Compound; Symmetry; System; Theory; Surface energy per unit area [J m-2]; lab value
Gd2S3-type Y₂O₃; -; (001) facet, 19.2 Å slab; hybrid DFT (HSE06); 1.88; Y2O3 (cubic, Ia-3): mean surface energy = 1.66 J/m² (surface enthalpy)
La2Rh2Pd; Immm; (100) surface, 6.9 Å film; DFT (r2SCAN); 1.22; -